Computed values

zinc-blende GaAs (space group F-43m), interstitial N, charge +1, Cs symmetry / HSE06 at r2SCAN's lattice (remark: the structure may be metastable in r2SCAN) / N–Ga bond length at the defect (64-site supercell, single k-point) 1.845 Å
B1 magnesium monoxide, nearest-neighbor N<sub>O</sub>–Ga<sub>Mg</sub> pair, defect charge 0, tetragonal C4v symmetry / PBEsol at r2SCAN's lattice / N–Ga bond length at the defect 1.914 Å